{"formula": "decomposition of adsorbed Ru(CO)3 to adsorbed Ru(CO)2 and adsorbed CO on the Ru(10-11) surface", "xc": "rev-vdW-DF2", "remark": "the barrier may be too low, as DFT didn't follow the whole path; an earlier saddle may be higher", "Ru-C bond length in the transition state (breaking bond) [Å]": 2.80, "magnitude of the imaginary frequency at the transition state in the rigid-slab approximation [cm^-1]": 74, "net charge on the adsorbate at the saddle point (Bader partitioning) [e]": -0.88, "ZPE correction to the forward barrier [eV]": 0.00}
{"formula": "gas-phase addition of NH3 to MoO2I2 to form Mo(NH2O)(OH)I2", "xc": "transition-state theory with Eckart tunneling on CCSD(T)//ωB97X-D3(BJ)", "remark": "not checked against measurements; part of the path wasn't followed, so the barrier may be higher; needs a change of spin, so may be far slower; may be far slower at low pressure; its basis overbinds saddles with such heavy atoms, so the barrier is probably too low", "triplet-channel log₁₀[k∞(100 °C)/(cm³ molecule⁻¹ s⁻¹)]": -58.7, "triplet-channel log₁₀[k∞(200 °C)/(cm³ molecule⁻¹ s⁻¹)]": -49.2, "triplet-channel log₁₀[k∞(300 °C)/(cm³ molecule⁻¹ s⁻¹)]": -42.9, "triplet-channel log₁₀[k∞(400 °C)/(cm³ molecule⁻¹ s⁻¹)]": -38.5}
{"formula": "a-InGaZnO4 (cooling rate 270 K/ps)", "case": "Ga atom (neighbours O at 1.82, 1.83, 1.87 and 1.89 Å; nearest metal In at 3.01 Å; 2.6 Å from the defect) at interstitial H (charge +1; as a hydroxyl; nearest metals Zn at 2.4 Å, Zn at 2.5 Å, Zn at 2.6 Å, Ga at 2.6 Å and In at 2.6 Å)", "xc": "DFT-r2SCAN", "remark": "such values missed their lab check; a learned potential made the glass", "gallium-71 quadrupolar coupling C_Q [MHz]": -18.3, "η (EFG)": 0.78}
{"formula": "an isolated pair of neutral Tc and Cs atoms", "case": "lowest electronic state found, head-on collision, by centre-of-mass energy", "xc": "scalar-relativistic MP2", "remark": "not checked against measurements", "distance of closest approach at 1000 eV [Å]": 0.716, "distance of closest approach at 3000 eV [Å]": 0.516}
{"formula": "gaseous ZrF4(AsH3)⁺", "case": "doublet, in loosely held pieces, cation of: (arsine)tetrafluorozirconium", "xc": "ωB97X-D3(BJ)", "shortest d(Zr–F) [Å]": 1.878, "Zr–As separation [Å]": 4.422}
{"formula": "silicon-I", "case": "substitutional cobalt (Co_Si), charge -1, spin 1, about Cs symmetry, nucleus: Co with 4 Si at 2.31 to 2.33 Å, part of the defect and with the most spin", "xc": "r²SCAN on HSE06 geometries", "N↑ − N↓ in the atom's Voronoi cell [electrons]": 1.583}
{"formula": "gas-phase reaction InH2(OiPr) → InH + iPrOH", "xc": "ωB97M-V//PBE0-D3(BJ)", "remark": "not checked against measurements", "reaction enthalpy at 298 K [kJ mol⁻¹]": 43.2, "reaction free energy at 298 K and 1 bar [kJ mol⁻¹]": 2, "reaction free energy at 500 K and 1 bar [kJ mol⁻¹]": -27, "reaction free energy at 700 K and 1 bar [kJ mol⁻¹]": -55}
{"formula": "coherent epitaxial Au layer on a one-monolayer-thick WS2 sheet", "case": "2-ML overlayer", "xc": "r²SCAN+rVV10", "work function (WF) [eV]": 5.10, "nearest-neighbor distance from the first layer to substrate S [Å]": 2.45, "Bader charge per atom in the first layer [e]": 0.06, "top-layer spin magnetic moment per atom (Hirshfeld, absolute value) [μ_B]": 0.00, "d-band center (εd) of the topmost layer relative to EF [eV]": -3.43}
{"formula": "neutral P atom interacting with a neutral Ge atom in vacuum", "case": "in the lowest electronic state located", "xc": "scalar-relativistic r²SCAN", "highest occupied orbital eigenvalue εH at 1.8 Å [eV]": -6.63, "highest occupied orbital eigenvalue εH at 2 Å [eV]": -6.21}
{"formula": "CoCl2(NH2) → CoCl2 + NH2 (gas phase)", "xc": "ωB97M-V//ωB97X-D3(BJ)", "remark": "not checked against measurements", "bond dissociation energy at 0 K [eV]": 1.24}
{"formula": "reaction MoO2(CH3)F* + H* → MoO2F* + CH4* on the Mo(110) surface", "xc": "optB88-vdW//rev-vdW-DF2", "remark": "the same calculation in rev-vdW-DF2 missed its lab check; the saddle is only one stage's, and another may be higher; DFT didn't follow the whole path", "activation barrier with respect to the separately adsorbed reactants [eV]": 0.71}
{"formula": "Si2=N• dangling bond near the Si3N4/polar GaN interfaces", "case": "3.3 Å into the amorphous Si3N4 from interface 2, the N face, (000-1), of GaN against Si3N4, total charge 0, reaction: N-H → bare N + H on a nearby anion", "xc": "DFT-r2SCAN", "remark": "one path at one site in one model; the reactants have a lower arrangement; not checked against measurements", "ΔE‡ (forward) [eV]": 1.71, "EFS − EIS [eV]": 1.27}
{"formula": "HZO", "sg": "P-1", "case": "carbon substitutional on oxygen (C_O), ordered alloy, Wyckoff position 2i with 1 Hf, 2 Zr and 1 O neighbors at an average distance of 2.20 Å", "xc": "DFT-HSE06", "remark": "a charge may not be stable; the host's gap may be too narrow", "charge-state transition level (+3/+2) referenced to the VBM [eV]": 3.03, "charge-state transition level (+3/+2) under the CBM [eV]": 2.42, "charge-state transition level (+2/+1) referenced to the VBM [eV]": 3.04, "charge-state transition level (+2/+1) under the CBM [eV]": 2.41, "charge-state transition level (+1/0) referenced to the VBM [eV]": 3.13, "charge-state transition level (+1/0) under the CBM [eV]": 2.32}
{"formula": "gas-phase dissociation BMe2I → BMeI + CH3", "xc": "CCSD(T)//ωB97X-D3(BJ)", "remark": "not checked against measurements", "bond dissociation energy at 0 K [eV]": 4.39}
{"formula": "bare Pt(111)", "case": "reaction butanal → C4H7O* + H* (by C-H scission), 1.07 nm² cell", "xc": "optB88-vdW//r²SCAN+rVV10", "remark": "not checked against measurements; its electronic state is in doubt", "ΔE_rxn (separated reactants → adsorbed products) [eV]": -1.47}
{"formula": "gas-phase dissociative electron attachment e⁻ + MnCpF → MnCp⁻ + F", "xc": "B2GP-PLYP-D3(BJ)//ωB97X-D3(BJ)", "remark": "not checked against measurements", "0 K thermochemical threshold energy [eV]": 4.68}
{"formula": "β-silicon nitride", "case": "vacancy–carbon defect pair (V_N–C_N), charge 0, on the N site with 3 Si at 1.73 Å and the N site with 3 Si at 1.73 to 1.74 Å, atom: C with 3 Si at 1.68 to 1.77 Å, part of the defect", "xc": "PBEsol ΔSCF on r²SCAN geometries", "remark": "such values missed their lab check", "C 1s XPS chemical shift vs. C on the Si site (q = 0) [eV]": -7.21}
{"formula": "AlN", "sg": "P63mc", "case": "wurtzite structure, in uniaxial strain normal to (0001), lateral lattice held", "xc": "DFT-r2SCAN", "ΔV/V0 at 1.2% tensile strain [%]": 1.2, "ΔV/V0 at 3% tensile strain [%]": 3.0, "ΔV/V0 at 6% tensile strain [%]": 6.0, "ΔV/V0 at 9% tensile strain [%]": 9.0, "ΔV/V0 at 12% tensile strain [%]": 12.0, "ΔV/V0 at 15% tensile strain [%]": 15.0}
{"formula": "anion fragmentation (TaO(NH2)2⁻ → TaO(NH2) + NH2⁻, gas phase)", "xc": "ωB97M-V//ωB97X-D3(BJ)", "remark": "not checked against measurements; spin-contaminated", "ΔE of dissociation at 0 K [eV]": 4.71}
{"formula": "hydrogenated amorphous silicon carbide (SiC:H) with 42% H (modelled as Si40C44H60)", "case": "reaction Si-H + H2 → Si-H + H2 of one molecule with one Si-H bond, at one 1.47 Å bond picked for a low transition state, with the attacked Si bonded to 1 H and 3 C, and the leaving H to 1 Si", "xc": "r²SCAN+rVV10", "remark": "the glass is a bond-switching model", "ΔE_ZPE (free gas + empty glass → pre-reactive complex) [eV]": 0.09}
{"formula": "a-InGaZnO (In:Ga:Zn = 4:1:1)", "case": "O atom (of a hydroxyl; neighbours Zn at 2.04 Å (which has 4 O), In at 2.15 Å (6 O), In at 2.18 Å (6 O); H at 1.023 Å; 1.02 Å from the defect) at interstitial H (charge -1; as a hydroxyl; nearest metals In at 2.4 Å, Zn at 2.6 Å, In at 2.8 Å, In at 2.8 Å and In at 3.1 Å)", "xc": "DFT-r2SCAN", "remark": "such values missed their lab check; a learned potential made the glass; metals trap two of the electrons, and in HSE06 such forms are almost never as stable as charge +1; includes a lasting rearrangement of the glass", "¹⁷O quadrupole coupling constant (C_Q) [MHz]": -3.66, "η (EFG)": 0.49}
{"formula": "SiHI2* ⟶ SiI2* + H* at the Ni-terminated (100) facet of δ-phase Ni2Si (lattice constants b < a < c)", "xc": "RPBE//rev-vdW-DF2", "reaction barrier measured from the adsorbed reactant [eV]": 0.29}
{"formula": "pseudomorphic Rh on Ru(0001)", "case": "2 monolayers", "xc": "r²SCAN+rVV10", "work function (WF) [eV]": 5.22, "nearest-neighbor distance from the first layer to substrate Ru [Å]": 2.64, "Bader charge per atom in the first layer [e]": -0.01, "top-layer spin magnetic moment per atom (Hirshfeld, absolute value) [μ_B]": 0.33, "d-band center (εd) of the topmost layer relative to EF [eV]": -1.80}
{"formula": "gas-phase reaction Zn(OiPr)2 + HF → ZnF(OiPr) + iPrOH", "xc": "PBE0-D3(BJ)", "remark": "not checked against measurements", "reaction enthalpy at 298 K [kJ mol⁻¹]": -28.5, "reaction entropy ΔSr (298 K, 1 bar) [J/(mol K)]": 37}
{"formula": "aluminum", "sg": "Fm-3m", "case": "freestanding 2.96-nm-thick (110)-oriented thin film, 21 ML thick", "xc": "DFT-r2SCAN", "g(EF), electronic density of states per atom at the Fermi level [states/(eV atom)]": 0.421}
{"formula": "pristine TiN(100)", "case": "Si atom (in H9NSi3; bonded to 4 H and N, and to N of the surface) of reacted trisilylamine (rearranged), surface coverage 0.86 nm⁻²", "xc": "PBEsol ΔSCF on r²SCAN+rVV10 geometries", "remark": "its lab check passed, but had no case like this; other products may be lower", "Si 2p3/2 binding energy (referenced to the Fermi level, calibrated to one measured line) [eV]": 101.30}
{"formula": "a-InGaZnO (In:Ga:Zn = 2:3:1)", "case": "Zn atom (neighbours O at 2.01, 2.03, 2.06 and 2.07 Å; H at 1.92 Å; nearest metal In at 3.19 Å; 1.92 Å from the defect) at an O vacancy holding one H (charge 0; as H on metal; the missing O was bonded to 1 In, 1 Ga and 1 Zn; nearest metals In at 1.9 Å, Zn at 2.1 Å, Ga at 2.3 Å, In at 3.3 Å and In at 3.4 Å)", "xc": "DFT-r2SCAN", "remark": "a learned potential made the glass; it may ionize in a larger cell; this form is never the stable one in HSE06", "l = 0 component of the spin population in the atom's PAW augmentation sphere [electrons]": 0.005, "α minus β p-electron population in the atom's PAW sphere [electrons]": 0.006, "d spin density integrated over the atom's PAW sphere [electrons]": 0.010}
{"formula": "gaseous RhMeF2", "case": "name: difluoro(methyl)rhodium", "xc": "r²SCAN-D4//ωB97X-D3(BJ)", "remark": "not checked against measurements", "vertical ionisation energy (VIE) [eV]": 9.79, "first adiabatic ionization energy [eV]": 9.65, "E(neutral) − E(anion) with both at the neutral equilibrium geometry [eV]": 2.18, "AEA [eV]": 2.43, "vertical detachment energy (VDE) of the anion [eV]": 2.67}
{"formula": "rutile TiO2", "case": "(100) film at -3% biaxial strain, space group Pnnm, the ideal rutile cell's axes", "xc": "DFT-PBEsol", "remark": "the same calculation in PBEsol on the r2SCAN+rVV10 structure missed its lab check", "high-frequency dielectric constant along a": 7.39, "optical dielectric constant along the b axis": 6.96, "ε^∞_cc": 8.78}
{"formula": "single iridium adatom on suspended monolayer TaS2 (1H polytype) without defects", "xc": "rev-vdW-DF2", "remark": "not checked against measurements", "energy barrier for passing through the monolayer from its lowest-energy site [eV]": 2.97}
{"formula": "the gas-phase reaction Lu(NEt2)3 → Lu(NEt2)2 + NEt2", "xc": "PBE0-D3(BJ)", "remark": "not checked against measurements", "bond dissociation energy at 298 K (as an enthalpy) [kJ mol⁻¹]": 338.8, "reaction entropy ΔSr (298 K, 1 bar) [J/(mol K)]": 205}
{"formula": "non-crystalline Ga-Zn oxide of metal composition Ga:Zn = 1:5", "case": "O atom (neighbours Ga at 1.85 Å (which has 3 O), Zn at 1.95 Å (4 O), Zn at 1.95 Å (3 O); 2.36 Å from the defect) at an O vacancy holding one H (charge 0; as H on metal; the missing O was bonded to 1 Ga and 3 Zn; nearest metals Ga at 1.7 Å, Zn at 2.0 Å, Zn at 2.0 Å, Zn at 2.2 Å and Zn at 3.1 Å)", "xc": "HSE06 on r²SCAN geometries", "remark": "not checked against measurements; a learned potential made the glass; this form is never the stable one in HSE06", "isotropic ¹⁷O hyperfine constant a_iso [MHz]": -33.4, "smallest-magnitude ¹⁷O A-tensor principal component [MHz]": -24.3, "intermediate-magnitude principal component of the oxygen-17 hyperfine interaction [MHz]": -24.5, "largest-magnitude ¹⁷O A-tensor principal component [MHz]": -51.3}